[DFT (r2SCAN)] α-quartz silica in P3221, defect pair of silicon-site carbon and silicon-site phosphorus, charge +1, C1 symmetry, local vibrational mode: the highest of 4 (remark: its lab check passed, but had no case like this): mode frequency (harmonic) = 1534 1/cm, harmonic wavenumber ν̃ with the defect's carbon-12 atom replaced by carbon-13 = 1494 1/cm, harmonic wavenumber after ¹⁶O → ¹⁸O isotopic substitution of one oxygen atom 1.27 Å from the defect's carbon = 1520 1/cm
[HSE06 on r²SCAN+rVV10 geometries] monoclinic (P21/c) ZrO2 where Al and Ga occupy 6.25% and 6.25% of the cation sites and compensating vacancies occupy 3.12% of the O sites, stress-free, one quasi-random Zr28Al2Ga2O62 cell (remark: not checked against measurements; the polar phase is strongly distorted): relative energy (polar Pca2_1 phase = 0) = -53.3 meV per formula unit
[optB88-vdW//rev-vdW-DF2] scission of surface-bound Mo(CO)4 into surface-bound Mo(CO)3 and CO on Mo(321) (remark: the same calculation in rev-vdW-DF2 missed its lab check): activation energy from the adsorbed reactant = 0.56 eV
[scalar-relativistic ωB97M-V] In + In system (two neutral atoms in free space), lowest electronic state found, classical scattering by the repulsive part of the potential, by centre-of-mass energy (remark: not checked against measurements): momentum-transport cross section for collisions at 100 eV = 5.46 Å², momentum-transport cross section for collisions at 300 eV = 3.57 Å², momentum-transport cross section for collisions at 1000 eV = 1.99 Å², momentum-transport cross section for collisions at 3000 eV = 1.09 Å²
[scalar-relativistic Hartree-Fock] single gas-phase pair of neutral Cu and Zr atoms, lowest electronic state found, relative to the separate atoms (remark: not checked against measurements): V(r = 2 Å) = 2.521 eV, V(r = 2.2 Å) = 1.073 eV
[PBEsol + Boltzmann transport with a constant mean free path] B20 rhodium silicide in P213, r2SCAN structure (remark: not checked against measurements): transverse ordinary magnetoresistance Δρ/ρ_0 (three-axis mean, B × mean free path = 100 T·nm) = 1.8 %, transverse ordinary magnetoresistance Δρ/ρ_0 (three-axis mean, B × mean free path = 1000 T·nm) = 67 %, longitudinal orbital MR (three-axis average, field × mean free path = 100 T nm) = 0.35 %, longitudinal orbital MR (three-axis average, field × mean free path = 1000 T nm) = 5.9 %
[r²SCAN-D4//ωB97X-D3(BJ)] the gas-phase dissociative electron attachment e⁻ + SF4 → SF3⁻ + F (remark: not checked against measurements): E_th (thermochemical, 0 K) = 1.27 eV
[DFT (PBEsol)] Cu_5 cluster on monolayer WSe2, lowest form found, unreacted with the surface (remark: the same calculation in r2SCAN+rVV10 missed its lab check; the flat form isn't level): cluster binding energy per atom vs. separated adatoms on the surface (positive = bound) = 1.00 eV, reaction energy for cluster(N) → cluster(N−1) + isolated adatom, all adsorbed = 1.53 eV, energy per atom relative to the bulk metal = 1.70 eV, cohesive energy per atom of the adsorbed cluster, including its bonding to the surface, vs. free atoms (positive = bound) = 2.38 eV, dissociation energy into adsorbed 3-atom and 2-atom clusters = 1.83 eV
[DD-r²SCAN] beta-silicon nitride, silicon-site palladium, in its lowest form at each charge (remark: the spin is unsure; not checked against measurements): (−1/−2) double acceptor level above the valence band = 3.21 eV, rate of change with pressure of E_T − E_V for the (-1/-2) level = 12 meV/GPa, pressure derivative of the (-1/-2) level depth below the conduction-band minimum = 2 meV/GPa
[PBE0-D3(BJ)/SMD//B3LYP-D4 with no outer waters] aqueous conversion of [Ga(C2H7O7P2)(H2O)4]²⁺ (octahedral, singlet, ligand bound by 2 phosphoryl O, protonated at alcohol O and phosphoryl O ×3) to [Ga(C2H7O7P2)(H2O)5]²⁺ (octahedral, singlet, ligand bound by 1 phosphoryl O, protonated at alcohol O and phosphoryl O ×3), balanced by liquid water; ligand, in any protonation state: 1-hydroxyethane-1,1-diphosphonate (remark: not checked against measurements): standard-state Gibbs free energy change (25 °C) = 5.6 kJ/mol
[r²SCAN+rVV10] free-standing (010) slab of monoclinic (P21/c) ZrO2 with 6 cation layers, with 2 NH3 taken up on each face per 27 Å² cell (remark: not checked against measurements): average bond length d_avg between surface NH2 and its 2 coordinating cations = 2.26 Å, average q_Bader of surface NH2 bound to 2 cations = -0.61 e, average M–NH3 bond length for surface NH3 coordinated to 1 cation = 2.45 Å, avg. NH3 Bader charge (at the surface, bound to 1 cation) = 0.05 e, ⟨M–O⟩ bond length of 2-coordinated surface O atoms = 2.03 Å, average Bader charge of surface O_2c = -1.28 e
[transition-state theory on r²SCAN+rVV10] Ti(0001) with 0.8 F per nm² on its terrace, etch step *TiF3 + *F → TiF4(g) (the Ti is an adatom, and takes F from the terrace), 1.19 nm² cell (remark: not checked against measurements; a higher saddle may lie on the way; r2SCAN+rVV10's magnetism here may be an artefact; the products lie above the transition state): log10(k/s⁻¹) for barrier crossing at 25 °C = 3.1, log10(k/s⁻¹) for barrier crossing at 250 °C = 7.4, log10(k/s⁻¹) for barrier crossing at 600 °C = 9.6